First-principles data

* In_P in the vicinity of the Al2O3/InP(001) (In-terminated) interface, 4.7 Å into the InP from interface 2, the lower cation-terminated (001) face of InP against Al2O3, at a site bonded to 4 In: HSE06 hybrid DFT (remark: one site in one model; one charge is only metastable; this method missed its lab check) energy of the -1/-2 transition level relative to the valence-band edge of InP 1.40 eV, depth of the (-1/-2) level below the InP conduction band minimum -0.08 eV, E_t − E_v (-1/-2), a-Al2O3 2.67 eV, (-1/-2) charge transition level below the CBM of amorphous Al2O3 2.77 eV
* LiF(100), ligand transfer F* + PCl3 → Cl* + PFCl2, which hands Cl to a top Li atom (originally bonded to 5 F), 1.18 nm² supercell: ωB97M-V//r2SCAN+rVV10 (remark: not checked against measurements) ΔE_ads before reaction (negative if bound) -0.43 eV, reaction energy ΔE = E(separated products) − E(separated reactants), lowest-energy surface structure found -0.09 eV
* α-cristobalite SiO2(101) with 4.9 single silanols per nm², W atom (bonded to 5 Cl, and to O of the surface) of intact adsorbed WCl5, coverage 0.61 per nm²: HSE06 ΔSCF on r2SCAN+rVV10 geometries (remark: not checked against measurements; about the mean of a spin-split line; less sure for a transition metal in a compound) W 4f7/2 BE shift from W with 6 bonded F neighbors in WF6 vapor -5.11 eV
* C diffusion along the (20-21)[1-210] symmetric tilt grain boundary in hcp Ru: RPBE (remark: the same calculation in r2SCAN missed its lab check) ΔE_sub of C relative to the most stable C state there 1.55 eV, interstitial C energy relative to the most stable C site there 0.00 eV
* the reaction SiCl3OC(CH3)(CHC(CH3)(O))* → acac* + SiCl3* on Sc/Si-terminated ScSi(010) (axes c < a < b), acac: acetylacetonate: r2SCAN+rVV10//rev-vdW-DF2 (remark: the same calculation in rev-vdW-DF2 missed its lab check; the path may rise further; it probably has a faster way to split; only an estimate, as no saddle converged) apparent activation barrier, referenced to the gas-phase reactant -3.42 eV
* Ga in place of Ti at the head-to-tail 90° domain wall on (101) in tetragonal PbTiO3, charge -1, defect at (0.5, 0.5, 0.5) of the non-polar parent's cell, one defect per 89 Å² of wall: PBEsol on r2SCAN+rVV10 geometries (remark: not checked against measurements; a lower bound) domain-wall propagation barrier in the absence of the defect, at equal wall area 0.047 eV
* amorphous mixed oxide of indium, gallium and zinc in the atomic proportions 10:1:1, Ga atom (bonded to 4 O; 2.41 Å from the defect) at interstitial H (charge -1; as a hydroxyl; nearest metals Ga at 2.4 Å, In at 2.6 Å, In at 2.7 Å, In at 2.7 Å and In at 3.2 Å): LAK on r2SCAN geometries (remark: such values missed their lab check; a learned potential made the glass; metals trap two of the electrons, and in HSE06 such forms are almost never as stable as charge +1; includes a lasting rearrangement of the glass) C_Q(⁷¹Ga) -20.5 MHz
* Ge [Fd-3m], ordered alloy with C substituting for 1 of 16 Ge atoms, neutral Ge15C supercell, space group F-43m, uniaxial tension along [111], all other stress components relaxed: r2SCAN meta-GGA elastic strain energy per atom under a tensile strain of 15% 158.5 meV atom⁻¹, elastic strain energy per atom under a tensile strain of 17.5% 196.1 meV atom⁻¹, elastic strain energy per atom under a tensile strain of 20% 233.3 meV atom⁻¹
* C-type O3Y2, Si_{Y}, charge 0, spin 1/2, on the Y site with 6 O at a mean 2.28 Å, about C1 symmetry, nucleus: Y with 6 O at 2.20 to 2.65 Å, with the most spin: HSE06 hybrid DFT (remark: hardly checked against measurements for such a metal; this charge is never the stable one; the orbital term is left out, and may be large; the isotropic part lacks core polarization) isotropic part of the ⁸⁹Y hyperfine tensor -79.8 MHz, ⁸⁹Y dipolar hyperfine coupling constant T (A∥ = A_iso + 2T) -4.23 MHz
* bare W(110) slab, surface W atom (bonded to 10 W, and to Al of the adsorbate; level with the adsorbate-free surface's top heavy atom; W-W 2.65 to 3.27 Å, W-adsorbate Al 2.66 Å; one of 2 alike) beside the adsorbed product of the step AlCl3 → AlCl2* + Cl*, at a coverage of 0.88/nm²: PBEsol ΔSCF on r2SCAN+rVV10 geometries (remark: its lab check passed, but had no case like this; the product may have lower forms) E_B(W 4f7/2) (E_F = 0, calibrated to one experimental line) 30.92 eV, W 4f7/2 CLS relative to the substrate component -0.47 eV
* amorphous mixed oxide of indium, gallium and zinc in the atomic proportions 2:3:1, O atom (neighbours Ga at 1.91 Å (which has 3 O), Ga at 1.99 Å (5 O), Zn at 2.02 Å (4 O), In at 2.29 Å (5 O); 2.67 Å from the defect) at an O vacancy holding one H (charge -1; as H on metal; the missing O was bonded to 2 In, 1 Ga and 1 Zn; nearest metals In at 2.1 Å, Zn at 2.1 Å, Ga at 2.3 Å, In at 2.9 Å and Ga at 3.4 Å): r2SCAN ΔSCF (remark: not checked against measurements; a learned potential made the glass; it may ionize in a larger cell; metals trap two of the electrons, and in HSE06 such forms are almost never as stable as charge +1; without the cell's charged background, about 0.2 eV higher per unit of positive charge) O 1s BE shift vs. mean O BE of the defect-free film -0.24 eV
* amorphous oxide of In and Zn in the atomic ratio 1:1, O atom (bonded to 4 In; 2.84 Å from the defect) at an O vacancy holding one H (charge +1; as H on metal; the missing O was bonded to 2 In and 2 Zn; nearest metals Zn at 1.9 Å, In at 2.1 Å, Zn at 2.6 Å, In at 3.0 Å and In at 3.6 Å): LAK on r2SCAN geometries (remark: such values missed their lab check; a learned potential made the glass) ¹⁷O quadrupole coupling C_Q (eQV_zz/h) 1.21 MHz
* hafnon (HfO4Si), v_{O}-S_{O} pair, at the global minimum of its migration energy profile: HSE06 hybrid DFT (remark: not checked against measurements) lowest eigenvalue of the elastic dipole tensor in charge state 0 (positive for lattice expansion) 0.9 eV, intermediate eigenvalue of the elastic dipole tensor in charge state 0 (positive for lattice expansion) 6.6 eV, maximum eigenvalue of the elastic dipole tensor P_ij for q = 0 (positive = expansive) 23.9 eV
* Cl_O in amorphous In-Ga oxide (In:Ga = 1:5), O site, first coordination shell in the undefected structure: 3 Ga at 1.83, 1.95, 1.95 Å: HISS (remark: a learned potential made the glass; not checked against measurements; one site in one model; includes a lasting rearrangement of the glass) Fermi level, counted upwards from the conduction band minimum, at which the ion takes two electrons and parts into a neutral O vacancy and a distant ion (charge +1) 0.87 eV
* amorphous mixed oxide of indium, gallium and zinc in the atomic proportions 4:2:3, In atom (with a share of the trapped electrons; neighbours O at 2.10, 2.13, 2.16 and 2.24 Å; nearest metal In at 2.83 Å; 2.65 Å from the defect) at interstitial H (charge -1; as a hydroxyl; nearest metals Zn at 2.4 Å, In at 2.7 Å, In at 2.8 Å, In at 2.8 Å and Ga at 3.4 Å): r2SCAN meta-GGA (remark: a learned potential made the glass; it may ionize in a larger cell; metals trap two of the electrons, and in HSE06 such forms are almost never as stable as charge +1; includes a lasting rearrangement of the glass) change in s-orbital occupation in the atomic sphere relative to the same atom in the defect-free structure 0.08
* amorphous mixed oxide of indium, gallium and zinc in the atomic proportions 2:1:1, O atom (bonded to 3 In and 1 Ga; 2.62 Å from the defect) at an O vacancy (charge 0; the missing O was bonded to 1 In, 2 Ga and 1 Zn; nearest metals Ga at 1.6 Å, Ga at 1.6 Å, In at 2.2 Å, Zn at 2.4 Å and In at 3.7 Å): HSE06 on r2SCAN geometries (remark: such values missed their lab check; a learned potential made the glass; the sign means little, as η is near 1) ¹⁷O quadrupole coupling C_Q (eQV_zz/h) -2.40 MHz
* amorphous Si3N4 with 4.3 NH2/nm² and 4.3 NH/nm², band of the antisymmetric N-H stretch of weakly hydrogen-bonded NH2 bonded to Si (one mode per cell) at the reacting site after the step N-H* + HfCl4 → N-HfCl3* + HCl, 1.2 nm² surface cell: DFT (PBEsol) (remark: not checked against measurements; one small patch, and a learned potential made the glass; the product may have lower forms) infrared intensity I_⊥ (per cell, field perpendicular to the surface plane) 0.1 km/mol
* InPd2 [Pnma], (001) single crystal, in-plane transport perpendicular to [010], fully diffuse surface scattering (p = 0): r2SCAN + a Boltzmann size-effect model (remark: not checked against measurements; its bulk resistivity comes from a calculation that missed its lab check) resistivity at 295 K for a film thickness of 5 nm 56.8 micro-ohm cm, resistivity at 295 K for a film thickness of 10 nm 40.6 micro-ohm cm, resistivity at 295 K for a film thickness of 20 nm 31.7 micro-ohm cm
* W(001)/o-Hf0.5Zr0.5O2/W(001) heterostructure with excess O at an areal density of 6.0 nm⁻², Zr atom (bonded to 6 O at 2.03 to 2.25 Å and 1 F at 2.09 Å; bonded to the added F; 3.2 Å into the orthorhombic Hf0.5Zr0.5O2 from the electrode's outer plane that the polarization points towards) at interstitial F (2.5 Å into the orthorhombic Hf0.5Zr0.5O2 from the electrode's outer plane that the polarization points towards) in a stack: PBEsol ΔSCF on r2SCAN geometries (remark: atoms' shifts narrowly missed their lab check; one small model of the interface; the stack has a lower, rebuilt form; includes a wider rearrangement of the stack; without the defect, a final state screened by an electron from the metal, up to 1 eV under the poorly screened one; a final state screened by an electron from the metal, up to 1 eV under the poorly screened one) Zr 3d core-level shift relative to the same atom in the defect-free structure 0.17 eV, initial-state component of the Zr 3d CLS vs. the same atom in the defect-free cell 0.09 eV, ΔE_B^final(Zr 3d), screening term only, vs. the same atom without the defect 0.08 eV
* SiH2Cl2 adsorbed on CsCl-type RuSi(110), Ru/Si termination, O precoverage 12.3 nm⁻², supercell area of 0.97 nm²: rev-vdW-DF2 (remark: the surface itself rearranges; it may split as it lands; the layer has a lower arrangement that the search missed; the search may have missed a lower arrangement of the layer; may include a further rebuilding of the surface) net QTAIM charge on the adsorbate 0.01 e, work function change upon adsorption, ΔΦ -0.11 eV, highest adsorbate normal-mode frequency (harmonic approximation) 2222 cm^-1
* O vacancy with added H and NH2 near the interface of SiO2 on Si(001) (model 2), z = 0.8 Å into Si, with z = 0 at interface 1: r2SCAN meta-GGA (remark: one site in one model; a lower structure may be missing; not checked against measurements) energy of the passivation reaction with H2 and N2 molecules as atom reservoirs, Fermi level at the mid-gap of Si, exothermic < 0 -0.86 eV, passivation reaction energy (negative if exothermic) from NH3 (Fermi level at mid-gap of Si) 0.13 eV
* reaction CpH* → (Cp)* + H* on Mo/Si-terminated tetragonal MoSi2(110): optB88-vdW//rev-vdW-DF2 (remark: the same calculation in rev-vdW-DF2 missed its lab check; the barrier may be too low, as DFT didn't follow the whole path) activation energy from the adsorbed reactant 1.09 eV, apparent activation barrier, referenced to the gas-phase reactant -0.60 eV
* rhombohedral LaAlO3 [R-3c], Si on Al's site next to a vacancy of La, charge -2: r2SCAN meta-GGA (remark: such values missed their lab check, which had only other elements) La 3d core-electron binding energy shift ΔCEBE referenced to defect-free bulk (initial-state model, mean of 2 atoms at a distance of 4.1 Å from the defect centre) -0.30 eV
* wurtzite AlN [P63mc], Ti_{Al}-Li_{Al} pair, charge 0, spin 1/2, about Cs symmetry, nucleus: N with 4 Al at 1.89 to 1.91 Å, 2.88 Å from the atom with the most spin, mean of 2 alike: r2SCAN on HSE06 geometries (remark: in a test radical the isotropic part was over 25% off the all-electron value) ¹⁴N Fermi contact hyperfine constant 4.34 MHz, nitrogen-14 anisotropic hyperfine parameter (A∥ − a)/2 2.64 MHz